Calculated properties

We ran BEEF-vdW on rescaled rev-vdW-DF2 geometries on the CoSi(100) slab with one C atom substituted at the Si site 0.6 Å below its Co/Si-terminated surface (carbon relaxes away from the ideal site) (remark: the same calculation in rev-vdW-DF2 missed its lab check on pure metals; the clean slab may be magnetic) and found that its substitution energy E_subst with CH4 gas minus 2 H2 as the C source and solid Si as the Si sink is 4.12 eV.
We ran RPBE//rev-vdW-DF2 on the bond-breaking step CH3OH* → CH3O* + H* on fluorine-precovered iridium (111), 13.6 F nm⁻² (surface cell area 1.03 nm²) (remark: not checked against measurements) and found that its reaction energy relative to isolated adsorbed species, without coadsorbate interactions is 1.25 eV.
When the gas-phase dissociation ZnCl(NH2) → ZnCl + NH2 is calculated with PBE0-D3(BJ)//ωB97X-D3(BJ) (remark: not checked against measurements), the bond dissociation energy (BDE) at 0 K is 3.36 eV.
When rhombohedral alumina (R-3c) (corundum phase, [10-10] compression, transverse and shear stresses relaxed) is calculated with r2SCAN (remark: past the first instability in r2SCAN), the elastic strain energy per atom under a compressive strain of 20% is 671.9 meV/atom, the elastic strain energy per atom under a compressive strain of 22% is 847.1 meV/atom, the elastic strain energy per atom under a compressive strain of 24% is 1051.6 meV/atom, the elastic strain energy per atom under a compressive strain of 25% is 1165.8 meV/atom and the elastic strain energy per atom under a compressive strain of 25.5% is 1224.6 meV/atom.
When the reaction MoO2Cl2 → MoO2Cl2* (in which the surface's O-Si bond parts) at a full inhibitor layer of aniline (bound by aniline → C6H6N* + H*; 1.4 per nm²), less one molecule per cell, on SiO2 (amorphous, dried, strained exposed Si, 1.4 free OH/nm²) (surface cell area 1.45 nm², p = 10 Pa) is calculated with transition-state theory on rev-vdW-DF2//r2SCAN+rVV10 (remark: not checked against measurements; an unconfirmed saddle; one patch of a glass that a learned potential made; the slab has a lower form; with estimated vibrations), the Ea(from adsorbed state, 400 °C) in the Arrhenius rate law is 0.39 eV, the log10(k/s⁻¹) from the adsorbed state at 400 °C is 10.3, the log10 of the backward rate constant (s⁻¹) at 400 °C is 2.5 and the log10 of the gross forward rate per site in s⁻¹ at 400 °C, not corrected for the reverse reaction is 1.5.
We ran harmonic transition-state theory on optB88-vdW//rev-vdW-DF2 on the reaction of Ni(tmeda)Cl2* with AlI3* to form Ni(tmeda)Cl* and AlClI3* on Al/Ni-terminated NiAl(110) (tmeda: tetramethylethylenediamine) (remark: the same calculation in rev-vdW-DF2 missed its lab check on barriers; the saddle is mainly another motion than the bond's breaking; further bonds break past the saddle) and found that its log10 of the forward reaction rate per site in s⁻¹ at unit coverages and 200 °C is 13.0, its log10 of the forward reaction rate per site in s⁻¹ at unit coverages and 300 °C is 12.9 and its log10 of the forward reaction rate per site in s⁻¹ at unit coverages and 400 °C is 12.9.
When the gas-phase reaction IrCl(CO)3 → IrCl(CO)2 + CO is calculated with ωB97M(2)//PBE0-D3(BJ) (remark: not checked against measurements), the enthalpy of reaction at 298 K is 146.9 kJ mol⁻¹.
We ran RPBE + Boltzmann transport with electron-phonon scattering on fcc potassium (remark: the same calculation in r2SCAN missed its lab check on Hall coefficients for a constant mean free path) and found that its ordinary Hall effect (OHE) coefficient at 295 K (weak field, negative for electrons) is -5.05 ×10⁻¹⁰ m³/C and its phonon-limited μH(295 K) is 75 cm²/(V s).
We ran rev-vdW-DF2 on Ta_2 cluster on monolayer MoS2 (most stable configuration found, no reaction with the surface) (remark: the same calculation in r2SCAN+rVV10 missed its lab check; a much lower form may have been missed; rests on an intact structure that is metastable against reacting with the surface) and found that its energy gain per atom on clustering of isolated adatoms (positive if clustering is favorable) is 0.85 eV, its single-atom removal energy, referenced to an isolated adatom on the surface is 1.70 eV, its formation energy per metal atom (reference: bulk metal) is 4.27 eV and its binding energy per atom relative to free atoms (positive = bound) is 3.98 eV.
When subsurface interstitial O under the ferromagnetic Ni(111) surface (2.1 O atoms/nm², lowest-energy site 2.15–4.3 Å below the surface) is calculated with rev-vdW-DF2, the vertical position of O above the clean surface's outermost atoms is -2.93 Å, the closest oxygen–nickel contact distance is 1.89 Å, the QTAIM charge of O is -0.98 e and the change in the slab's magnetic moment is 0.0 μB.
When OCH(O)NCHO* dissociation to OCHNCHO* + O* at the (111) surface of copper is calculated with harmonic transition-state theory on rev-vdW-DF2 (remark: this method missed its lab check on barriers), the log10(kf/s⁻¹) at 200 °C is 10.1, the log10(kf/s⁻¹) at 300 °C is 10.7, the log10(kf/s⁻¹) at 400 °C is 11.0 and the log10(k_rev/s⁻¹) at 300 °C, per site at unit coverages is 5.6.
We ran r2SCAN+rVV10 on one He atom in amorphous organosilicate dielectric (SiCOH) containing one -CH3 group per silicon atom (simulated as Si22C22O33H66) (single-cell bottleneck, center-to-nearest-atom distance 1.73 Å in the pristine glass, closest approach 2.23 Å between He and H, evaluated at the transition state) (remark: the glass is a bond-switching model) and found that its ω_harm of the guest (highest mode, fixed host) is 250 1/cm and its 2nd highest harmonic vibrational wavenumber of the guest in the rigid glass is 100 1/cm.
When an O atom (bonded to 1 In and 2 Zn; 3.27 Å from the defect) at an O vacancy holding one H (charge +1; as H on metal; the missing O was bonded to 2 In and 1 Ga; nearest metals Ga at 1.9 Å, In at 2.4 Å, In at 2.9 Å, Zn at 3.3 Å and Zn at 4.0 Å) in amorphous InGaZnO4 of low density (4.75 g/cm³) is calculated with HSE06 on r2SCAN geometries (remark: such values missed their lab check; a learned potential made the glass), the ¹⁷O NMR quadrupolar coupling parameter C_Q is 5.98 MHz.
When an O atom (in C4H8O; bonded to C, and to Si of the surface) of reacted butanal (inserted into a surface Si-Si bond) on Cl-terminated Si(100)-(2×1) (one Cl per dimer atom) (surface concentration Γ = 0.85 nm⁻²) is calculated with r2SCAN+rVV10 (remark: other products may be lower), the d_O-C is 1.44 Å, the O(adsorbate)-Si(surface) bond distance is 1.64 Å and the height along the surface normal, measured from the adsorbate-free slab's topmost heavy atom is -1.1 Å.
When the ALD surface step Si2H6* + Cl* → SiH3SiH2* + HCl* on the Ni-terminated δ-Ni2Si(100) slab (b < a < c convention) is calculated with optB88-vdW//rev-vdW-DF2 (remark: not checked against measurements; a bond is so stretched that an adsorbate may be little more than its pieces), the reaction energy relative to isolated adsorbed species, without coadsorbate interactions is 0.94 eV.
When TaNi3 (P21/m) (r2SCAN structure, axes a < b < c) is calculated with HSE06, the ⟨vF⟩ is 4.79 ×10⁵ m/s.